First-principles data

r²SCAN predicts that cleavage through a sheet of Pd on Cu sites in the (100) plane of Cu (Fm-3m, cubic) (palladium sheet concentration 3.92/nm², equivalent to 1 in every 4 primitive planar cells, neutral supercell, split at an interlayer distance of 1.79 Å) has a traction (at a rigid opening of 2.2 Å) of 4.63 GPa.